Computed values

When the reaction O-H* + Sn(NEtMe)4 → O-Sn(NEtMe)3* + HNEtMe (first ligand exchange) on hydroxylated rutile SnO$_2$(110) with 4.7 terminal OH and 4.7 μ-OH per nm² (1.29 nm² supercell) is calculated with r2SCAN+rVV10 (remark: crowded by its periodic images; other bonds change too; sensitive to the slab's thickness), the Bader charge of the reacting O atom at the transition state is -1.29 e, the Bader charge of the reacting H atom at the transition state is 0.60 e, the Bader charge of the reacting Sn atom at the transition state is 2.14 e and the Bader charge of the reacting N atom at the transition state is -1.18 e.
We ran r2SCAN+rVV10 on the reaction H2O → OH* + H* (dissociative adsorption) on bare Nb(110) (1.23 nm² cell) and found that its Bader charge of the reacting O atom at the transition state is -1.28 e and its Bader charge of the reacting H atom at the transition state is 0.29 e.
When the reaction SiH2(NEt2)2 → SiH2(NEt2)* + NEt2* (dissociative adsorption) on bare α-quartz SiO2(0001), closed by siloxane bridges (1.44 nm² cell) is calculated with r2SCAN+rVV10 (remark: the saddle may be that of another motion; charges from the smooth valence density), the Bader charge of the reacting O atom at the transition state is -1.63 e and the Bader charge of the reacting N atom at the transition state is -1.52 e.
When the reaction O-H* + Si2H6 → O-SiH3* + SiH4 (first ligand exchange) on amorphous InGaZnO4 with 6.9 OH per nm² (1.16 nm² cell) is calculated with r2SCAN+rVV10 (remark: one patch of a glass that a learned potential made; charges from the smooth valence density), the Bader charge of the reacting O atom at the transition state is -1.49 e and the Bader charge of the reacting H atom at the transition state is 0.65 e.